{"compound": "Ge(100)-(2×1):H with one H per dimer atom", "system": "etch step (*Ge)GeH3 + *Ge-H → *Ge + *Ge + GeH4(g) (GeH4 leaving, with a neighbour's H; once the site has reacted with 2 H2), supercell cross-section 1.28 nm²", "method": "r²SCAN+rVV10", "remark": "not checked against measurements; may include the relief of strain in an etched pit", "reaction energy to the adsorbed final state, before desorption [eV]": 1.11}
{"compound": "a-Si4O5N2", "system": "reaction Si-N + H2 → Si-H + H-N of one molecule with one Si-N bond, cleavage of one typical 1.74 Å bond between the attacked Si (bonded to 2 O, 2 N) and N (bonded to 3 Si, at 115° and 126° to the cleaved bond)", "method": "r²SCAN+rVV10", "remark": "this method missed its lab check on reaction energies; a learned potential made the glass", "reaction energy ΔE referenced to the isolated molecule and the bare glass, negative if favorable [eV]": 0.86}
{"compound": "CH2OH(ads) → CHOH(ads) + H(ads) on Al/Cu-terminated η2-CuAl(001) in the b < c < a axis setting", "method": "r²SCAN+rVV10//rev-vdW-DF2", "remark": "not checked against measurements", "Δ_rE for separately adsorbed species [eV]": 1.04}
{"compound": "Si(100)-(2×1):H with one H per dimer atom", "system": "etch step H(g) → H (on the site's neighbour Si), with the surface's Si-Si parted (the first reaction of H• near the Si-Si back bond of (*Si)2(*SiH)SiH; biaxially strained by -2%), supercell cross-section 1.14 nm²", "method": "r²SCAN+rVV10", "remark": "not checked against measurements", "reaction energy from separated reactants to product [eV]": -1.00}
{"compound": "LiF (100) surface", "system": "ligand transfer F* + Ga(NMe2)3 → NMe2* + GaF(NMe2)2, which hands NMe2 to a top Li atom (originally bonded to 5 F), 1.18 nm^2 surface supercell", "method": "rev-vdW-DF2//r²SCAN+rVV10", "remark": "not checked against measurements; the product has a lower form", "energy of the separated products relative to the separated reactants [eV]": 2.98}
{"compound": "reaction HfH(cyclo[CCHCHCHCH])Cp(NH)Cl* → HfHCp(NH)Cl* + cyclo[CCHCHCHCH]* on Hf/N-terminated HfN(100)", "method": "rev-vdW-DF2", "remark": "this method puts whole depositions too far uphill", "Δ_rE for separately adsorbed species [eV]": 0.59}
{"compound": "reaction Co(tmeda)* → Co(CH3N(CH2)CH2CH2N(CH3)CH3)* + H* on Al/Co-terminated CoAl(110) precovered with 5.5 AlCl per nm²", "system": "0.91 nm² cell, tmeda: tetramethylethylenediamine", "method": "r²SCAN+rVV10//rev-vdW-DF2", "remark": "this method puts whole depositions too far uphill; the energy of spin polarization is rev-vdW-DF2's; an adsorbed state may be short-lived; the slab's lower magnetic state isn't used", "Δ_rE for separately adsorbed species [eV]": -0.63}
{"compound": "SiH2I2* → SiHI2* + H* on Br-precovered, Si-terminated Mo3Si(110) (7.4 Br/nm²)", "system": "cell cross-section 1.35 nm^2", "method": "optB88-vdW//rev-vdW-DF2", "remark": "not checked against measurements; the layer rearranges into a higher form than its reference, and a lower one may exist; an adsorbed state may be short-lived", "Δ_rE for separately adsorbed species [eV]": 0.90}
{"compound": "the reaction Si2Cl6* → 2 SiCl3* on Si-terminated C54-TiSi2(111) precovered with 8.8 Si per nm²", "system": "1.36 nm² cell", "method": "rev-vdW-DF2", "remark": "not checked against measurements", "Δ_rE for separately adsorbed species [eV]": -1.06}
{"compound": "the reaction Ni(CH3N(CH3)CH2C(CH3)O)* → Ni* + CH3N(CH3)CH2C(CH3)O* on Al-terminated NiAl(100)", "method": "rev-vdW-DF2", "remark": "this method puts whole depositions too far uphill", "Δ_rE for separately adsorbed species [eV]": -0.38}
{"compound": "otherwise H-covered Si(001)-2×1, with its top layer of Ge", "system": "reaction SnH2* → Sn* + H2(g) (elimination from an adsorbed fragment; the group's H leaves with one of its own H atoms) bridging the two atoms of one dimer (Ge and Ge), slab area 2.36 nm² per cell", "method": "HSE06-D3(BJ)//r²SCAN+rVV10", "remark": "not checked against measurements", "ΔE_rxn (to separated products) [eV]": 0.19}
{"compound": "CH3N* → CH3* + N* on the Mo/Si-terminated (110) surface of tetragonal MoSi2", "method": "RPBE//rev-vdW-DF2", "remark": "not checked against measurements", "Δ_rE for separately adsorbed species [eV]": 0.12}
{"compound": "adsorbate-free, TiO2-terminated (001) slab of tetragonal SrTiO3", "system": "etch step *TiF3 + HF(g) → *TiF3-F + H (on 1 O), where F is shared with Ti, Sr and Sr (HF splitting its H-F bond; once the site has reacted with 3 HF), 1.21 nm^2 surface supercell", "method": "r²SCAN+rVV10", "remark": "not checked against measurements; other bonds change too; the product isn't quite the equation's", "reaction energy from the separated reactants to the product [eV]": -1.67}
{"compound": "reaction SiH2Cl2* → SiH2Cl* + Cl* on Si-terminated IrSi(011) (axes b < a < c) precovered with 2.5 CH2CHCH2 per nm²", "system": "cell cross-section 1.57 nm^2", "method": "r²SCAN+rVV10//rev-vdW-DF2", "remark": "not checked against measurements", "Δ_rE for separately adsorbed species [eV]": -1.66}
{"compound": "bare (1-102) surface of α-Al2O3", "system": "etch step *AlCl2 + HCl(g) → *AlCl2-Cl + H (on 1 Cl) (HCl splitting its H-Cl bond; once the site has reacted with 2 HCl), supercell cross-section 1.22 nm²", "method": "RPBE//r²SCAN+rVV10", "remark": "not checked against measurements; other bonds change too; the product isn't quite the equation's", "reaction energy from separated reactants to product [eV]": -0.01}
{"compound": "elementary step CH3CHCHCH2* + * → CH2CHCHCH2* + H* on Ir(100)", "method": "RPBE//rev-vdW-DF2", "remark": "not checked against measurements", "Δ_rE for separately adsorbed species [eV]": -0.45}
{"compound": "CH3CH(CH3)NCHCNCH(CH3)CH3 loss from surface-bound Co(CH3CH(CH3)NCHCNCH(CH3)CH3), with both fragments remaining adsorbed, on Co/Si-terminated CoSi2(110)", "method": "r²SCAN+rVV10//rev-vdW-DF2", "remark": "this method puts whole depositions too far uphill", "Δ_rE for separately adsorbed species [eV]": -0.86}
{"compound": "the reaction CH2CHC* → CHCHC* + H* on Al-terminated D023-ZrAl3(110)", "method": "optB88-vdW//rev-vdW-DF2", "remark": "not checked against measurements", "Δ_rE for separately adsorbed species [eV]": 0.13}
{"compound": "amorphous Si2N2O terminated with 1.7 NH2, 3.4 OH and 3.4 NH groups per nm²", "system": "etch step (*NH)2(*O)SiF + H2O(g) → (*NH)2SiF(OH) + *OH (H2O breaking the Si-O back bond), Si–F = 1.59 Å, Si–O = 1.64 Å and Si–N = 1.69/1.71 Å at the reacting Si before scission of its 1.64 Å bond, 1.18 nm² supercell", "method": "RPBE//r²SCAN+rVV10", "remark": "not checked against measurements; its edge-sharing tetrahedra may be unusually reactive; one patch of a glass that a learned potential made; one site of one small amorphous model; the surface is metastable, as it has a lower form", "reaction energy from separated reactants to product [eV]": -0.16}
{"compound": "otherwise clean AlN(10-10)", "system": "reaction Al(CH3)2* → AlCH3* + CH3* (decomposition of an adsorbed fragment; the group's CH3 moves to a surface Al atom that is three or more bonds from its site, and its Al atom bonds to a surface N atom that is two bonds from its site) at two bonded surface atoms (Al-H and N-Al(CH3)2), 1.23 nm² cell", "method": "HSE06-D3(BJ)//r²SCAN+rVV10", "remark": "not checked against measurements", "reaction energy [eV]": -0.31, "reaction energy (to the product, at the best site found) [eV]": -0.59}
{"compound": "SiI3CH3* → SiI2CH3* + I* on Si-terminated HfSi(210) (b < c < a)", "method": "rev-vdW-DF2", "remark": "not checked against measurements; an adsorbate has partly split", "Δ_rE for separately adsorbed species [eV]": -0.92}
{"compound": "amorphous silicon nitride with excess silicon and 13 at.% incorporated H (SiN:H, simulated as Si52N56H16)", "system": "reaction Si-Si + H2 → Si-H + H-Si of one molecule with one Si-Si bond, at a representative 2.43 Å Si–Si bond, attacked Si coordinated by 1 H, 2 N and 1 Si, leaving Si by 3 N and 1 Si at 91°, 98° and 145° to the bond", "method": "PBE0-D3(BJ) on r²SCAN+rVV10 geometries", "remark": "the same calculation in r2SCAN+rVV10 missed its lab check on reaction energies; the glass is a bond-switching model", "reaction energy ΔE referenced to the isolated molecule and the bare glass, negative if favorable [eV]": -0.21}
{"compound": "elementary step SiHCl3* + * → SiCl3* + H* on Cu(111)", "method": "rev-vdW-DF2", "remark": "not checked against measurements", "Δ_rE for separately adsorbed species [eV]": -0.54}
{"compound": "a-Ta3N5", "system": "reaction Ta-N + H2 → Ta-H + H-N of one molecule with one Ta-N bond, representative scissile bond of 2.18 Å, attacked Ta center 6-fold coordinated by N, departing N 3-fold by Ta, angled 92° and 95° from that bond", "method": "rev-vdW-DF2 on r²SCAN+rVV10 geometries", "remark": "the same calculation in r2SCAN+rVV10 missed its lab check on reaction energies; a learned potential made the glass; other bonds change too; the search is unsure in glasses with a metal; the attacked bond doesn't fully break", "reaction energy ΔE referenced to the isolated molecule and the bare glass, negative if favorable [eV]": 0.60}